formula	case	method	remark	energetically favored charge state across the whole bandgap of monolayer (ML) MoS₂ [e]
interstitial O near the interface of amorphous Al2O3 on monolayer MoS2	0.4 Å into the monolayer MoS2 from interface 1, bonded to 1 S at charge 0, bonded to 2 Al + 1 H at charge -2	HSE06+D3(BJ)	one site in one model; shallow levels aren't counted; includes a wider rearrangement of the stack; the defect moves or rebonds away from this site	0.00
F substituting for the O of an O dangling bond backed by a single Si, near the a-SiO₂/monolayer MoS₂ interface	d_int = 0.5 Å (in a-SiO₂, from interface #1)	HISS	one site in one model; shallow levels aren't counted	0.00
O dangling bond (backed by three Hf) with added H near the interface of amorphous HfO2 on monolayer MoS2	d_int = 1.5 Å (in a-HfO₂, from interface #2)	r²SCAN+rVV10	one site in one model; shallow levels aren't counted; a lower structure may be missing	0.00